DFT results

## Mg₂YSi₂ [P4/mmm], +1.6% biaxial strain in the (001) plane, other dimensions held
HSE06 results
N(E) within ~0.2 eV of EF: 0.264 states/eV per atom
total energy per atom referenced to zero strain: 5.673 meV atom⁻¹
average in-plane stress (tensile positive): 2.743 GPa

## ZrCuGe₂ [P4/nmm]
PBEsol results
ρab (phonon-limited, 300 K): 19.20 μΩ-cm
phonon-induced electrical resistivity in the c direction at room temperature: 35.35 μΩ-cm
EPC constant λ: 0.418
300 K electron mean free path: 7.051 nm

## P₂S [C2/m]
HSE06+D3(BJ) results
calculated energy band gap: 0.82 eV

## BeMg3Te4 [Cm]
HSE06+BSE results
refractive index at λ = 589 nm from the Bethe–Salpeter equation: 2.831

## SrLaAg₂P₂ [P3̄m1]
rSCAN results
formation enthalpy: -0.89 eV atom⁻¹

## BeHg3S4 [P-43m]
PET-MAD-S 1.6 (machine-learned potential) results
remark: without LO-TO splitting
ω_max(Γ): 482 cm⁻¹

## PdFe₈ [I4/mmm]
HISS results
remark: doubtful: the cell isn't fully relaxed
calculated energy band gap: 0.00 eV

## CaMgSn [P6₃mc]
HSE06 results
calculated energy band gap: 0.00 eV

## ScPtPdIn [F4̄3m]
LDA (VWN) results
N(E) within ~0.2 eV of EF: 0.482 states/eV per atom
⟨vF⟩: 6.609 10⁵ m/s

## K₂AuAs [Cmcm]
PBEsol results
remark: without LO-TO splitting
ω_max(Γ): 215 cm⁻¹

## Ba₂NF [R3̄m], +1.6% biaxial strain in the (0001) plane
PBEsol results
remark: without LO-TO splitting
ω_max(Γ): 371 cm⁻¹

## FeAuF₆ [R3̄]
MACE-MPA-0 (machine-learned potential) results
remark: without LO-TO splitting
ω_max(Γ): 573 cm⁻¹